Relaxed structures from a DFT study of interstitial O near the interface of amorphous HfO2 on monolayer MoS2

They can include metastable forms and reference structures, such as a clean host or a free molecule. Learned potentials proposed many of the starting structures, and made any amorphous part.

A periodic cell (H8Hf46Mo16O97S32, charge -2), relaxed in HSE06+D3(BJ):
199
Lattice="12.6898 0 0 0 10.9897 0 0 0 19.6023" pbc="T T T"
S 7.995 1.557 1.427
S 11.224 1.564 1.417
S 9.617 4.288 1.448
S 11.205 7.022 1.432
S 0.129 9.788 1.425
S 9.618 9.79 1.422
S 1.704 1.562 1.458
S 4.843 1.573 1.501
S 0.121 4.297 1.454
S 3.282 4.321 1.526
S 6.416 4.315 1.499
S 1.704 7.042 1.486
S 7.992 7.041 1.485
S 3.29 9.799 1.49
S 6.43 9.807 1.509
S 4.838 7.08 1.559
Mo 9.625 0.638 2.922
Mo 11.213 8.876 2.945
Mo 0.099 0.632 2.966
Mo 3.256 0.641 3.021
Mo 6.45 0.651 3.019
Mo 1.682 3.382 3.021
Mo 8.032 3.385 2.98
Mo 11.207 3.382 2.977
Mo 0.099 6.127 2.993
Mo 9.609 6.124 2.976
Mo 1.686 8.88 3.004
Mo 8.038 8.886 3.002
Mo 4.856 3.394 3.052
Mo 3.263 6.142 3.066
Mo 6.435 6.137 3.05
Mo 4.858 8.9 3.064
S 1.643 1.538 4.53
S 11.179 1.537 4.491
S 8.095 1.552 4.479
S 0.078 4.298 4.535
S 9.622 4.295 4.521
S 8.053 7.056 4.55
S 11.182 7.052 4.488
S 0.085 9.793 4.504
S 9.649 9.806 4.488
S 4.841 1.548 4.556
S 3.258 4.296 4.593
S 6.471 4.29 4.571
S 1.653 7.059 4.565
S 4.859 7.06 4.607
S 3.243 9.807 4.572
S 6.477 9.815 4.574
H 6.042 1.254 6.556
O 6.912 1.571 6.808
H 11.247 7.424 6.94
H 8.153 0.368 7.143
O 2.394 1.996 7.235
O 11.973 2.567 7.325
O 12.113 7.538 7.337
O 11.655 10.686 7.294
O 9.002 10.906 7.348
H 6.201 5.406 7.45
O 6.615 6.28 7.538
O 1.52 4.742 7.614
Hf 10.502 1.338 7.711
O 3.525 6.596 7.667
O 4.17 9.767 7.841
O 5.242 3.882 7.852
O 1.762 9.76 7.968
O 9.031 2.744 8.217
Hf 0.934 2.842 8.313
Hf 3.515 4.696 8.316
O 10.962 5.077 8.289
Hf 2.973 0.503 8.376
O 4.963 1.035 8.449
Hf 12.479 9.35 8.366
O 7.421 8.966 8.496
Hf 6.609 2.563 8.58
Hf 0.045 5.831 8.575
Hf 3.115 8.207 8.643
Hf 5.821 10.187 8.913
O 1.19 7.509 9.114
Hf 7.101 7.029 9.248
O 0.93 1.12 9.318
O 7.374 0.568 9.364
Hf 9.538 4.324 9.449
O 8.987 6.396 9.38
O 10.575 8.769 9.383
Hf 8.987 10.028 9.391
O 10.428 0.594 9.551
O 2.854 3.172 9.605
O 7.414 4.335 9.576
O 5.168 8.049 9.588
O 0.435 4.227 9.866
O 3.583 5.498 10.208
O 0.268 9.719 10.348
O 2.994 0.124 10.389
O 5.893 2.481 10.545
O 12.12 6.513 10.479
O 10.99 3.123 10.565
O 2.944 8.269 10.779
O 8.33 8.474 10.846
Hf 10.098 7.275 10.893
O 5.616 10.503 10.85
O 6.372 6.161 11.064
Hf 1.02 0.489 11.195
O 8.421 2.568 11.178
Hf 0.741 7.976 11.172
O 10.156 5.29 11.339
Hf 4.513 6.937 11.287
Hf 6.968 1.002 11.444
Hf 10.165 1.524 11.361
O 8.767 10.849 11.353
Hf 2.862 3.922 11.476
Hf 6.766 4.079 11.528
Hf 12.072 4.616 11.603
Hf 3.877 10.124 11.902
O 1.394 5.283 12.002
O 1.679 2.242 12.121
O 11.501 8.221 12.127
O 11.927 0.736 12.261
O 4.792 4.161 12.313
O 5.087 8.531 12.523
O 1.879 10.15 12.492
Hf 8.159 9.242 12.753
O 9.151 7.336 12.995
O 1.393 7.797 13.031
O 4.369 0.527 13.141
O 6.713 2.353 13.119
O 8.086 4.618 13.063
O 3.646 6.46 13.126
O 7 10.793 13.2
O 9.701 1.61 13.364
O 12.183 3.536 13.375
O 9.837 9.764 13.558
O 2.688 3.938 13.718
O 12.084 6.106 13.679
Hf 1.678 5.994 13.975
Hf 10.933 7.881 14.038
Hf 1.192 2.535 14.14
Hf 11.073 0.281 14.16
O 5.919 5.889 14.208
Hf 8.421 2.949 14.284
Hf 4.895 7.654 14.342
Hf 4.55 4.385 14.43
Hf 7.949 6.225 14.399
O 7.069 8.252 14.405
Hf 1.482 9.368 14.391
Hf 5.793 0.827 14.459
O 12.141 9.502 14.564
O 1.569 0.457 14.681
O 3.444 9.031 14.849
O 9.897 6.131 15.145
O 4.683 2.437 15.162
Hf 11.461 4.723 15.173
O 0.831 4.49 15.326
O 12.332 1.698 15.362
O 1.253 7.457 15.382
O 10.078 3.224 15.476
O 7.712 4.473 15.527
O 3.355 5.781 15.459
O 7.428 1.725 15.573
O 5.601 10.251 15.714
O 10.087 0.468 15.846
O 9.821 8.66 15.908
O 2.145 2.513 16.114
O 5.136 7.747 16.366
O 11.888 6.456 16.46
O 7.736 6.877 16.492
O 5.181 4.441 16.611
Hf 6.968 8.841 16.576
Hf 1.171 0.648 16.719
O 1.541 9.603 16.656
Hf 3.794 9.443 16.852
Hf 11.119 2.023 17.043
Hf 4.123 2.386 17.104
Hf 10.077 7.062 17.113
O 11.733 4.008 17.166
Hf 0.726 7.654 17.245
O 7.969 10.456 17.214
O 3.232 0.46 17.312
Hf 1.113 3.91 17.293
Hf 7.096 5.008 17.329
O 11.972 0.063 17.431
Hf 3.696 5.913 17.43
Hf 10.159 10.124 17.387
Hf 7.644 1.49 17.529
O 1.534 5.849 17.849
O 2.963 7.84 17.803
O 5.696 1.526 17.935
O 11.527 8.408 17.931
O 0.445 2.143 18.021
O 3.135 3.926 18.042
O 7.731 3.38 18.148
O 9.647 1.216 18.211
O 9.067 5.606 18.222
O 5.546 9.332 18.168
O 8.892 8.445 18.289
O 5.55 6.029 18.51
H 9.446 4.822 18.627
H 5.756 10.175 18.582
H 5.689 6.849 18.992
H 8.74 8.226 19.209
